Computed values

AgCu4Al5 (C2/m, #12), uniaxially strained by +3.6% along [010], zero transverse strain by PBE => N(E) within ~0.2 eV of EF 0.230 states/eV per atom, strain energy 10.50 meV atom⁻¹, axial stress under uniaxial loading (tensile positive) 6.173 GPa
rhombohedral BiFeO3 (R3c, #161), +1% uniaxial deformation along [11-20] by PBE (remark: not the ground state) => N(E) within ~0.2 eV of EF 0.605 states/eV per atom, spin polarization around the Fermi energy -57.46 %, max. atomic spin moment ms 3.369 Bohr magnetons, strain energy 0.401 meV atom⁻¹, axial stress under uniaxial loading (tensile positive) 1.162 GPa; vs measured: unstrained BiFeO3 (perovskite, R3c): ordered moment = 3.7 μB (for Fe, neutron diffraction)
L12 Pt3Mn (Pm-3m) by PBE => N(E) within ~0.2 eV of EF 0.811 states/eV per atom, mean Fermi velocity ⟨vF⟩ 3.894 10⁵ m/s, spin polarization around the Fermi energy 21.62 %, GH 92.00 GPa, modulus of elasticity (Hill average) 241.8 GPa, single-crystal elastic constant C11 304.8 GPa
In4N3As (Amm2, #38), (010) in-plane biaxial strain of -1% by LAK => N(E) within ~0.2 eV of EF 0.111 states/eV per atom
SnPtS2Te2 (P2/m), +1.5% biaxial strain in the (001) plane, other dimensions held by TPSS => N(E) within ~0.2 eV of EF 0.198 states/eV per atom
Ni3PSn2Cl (R3m, #160), +2% uniaxial deformation along [11-20] by vdW-DF-C09 => N(E) within ~0.2 eV of EF 0.503 states/eV per atom
Ti3Nb2N5 (R-3m, #166), (10-10) in-plane biaxial strain of -2.4% by PBE => N(E) within ~0.2 eV of EF 0.404 states/eV per atom, strain energy 20.94 meV atom⁻¹, mean biaxial stress (tension positive) -14.00 GPa
CoNiAl2 (P4/mmm, #123), at p = 6 GPa by TPSS => N(E) within ~0.2 eV of EF 0.518 states/eV per atom, mean Fermi velocity ⟨vF⟩ 3.978 10⁵ m/s